Computed values

PbSbO2Cl (space group Cmcm); PBEsol; ε∞ (isotropic average): 5.958; zero-frequency electronic refractive index (directional average): 2.441 [observed: refractive index = 2.35 (nadorite, single crystal, at 671 nm, lithium light)]
monoclinic Ba2CPNBr2 (space group Cm); PBEsol; ε∞ (isotropic average): 3.951; zero-frequency electronic refractive index (directional average): 1.988
tetragonal BaSr2CaSb2O (space group I4mm); HLE16; ε∞ (isotropic average): 7.189; zero-frequency electronic refractive index (directional average): 2.681
InGaP2 (space group Cm); r2SCAN; ε∞ (isotropic average): 9.657; zero-frequency electronic refractive index (directional average): 3.108